Q: What does RPBE give for defect stannite HgIn$_2$Te$_4$?
A: The static dielectric constant ε$_0$ is 16.6.
Measurements on it find a static permittivity of 9.64 (defect stannite, single crystal, along c, 300 K, infrared reflectivity).

Q: What does GGA-PBEsol give for barium zinc oxysulfide (space group #63)?
A: The formation energy is -1.87 eV atom⁻¹.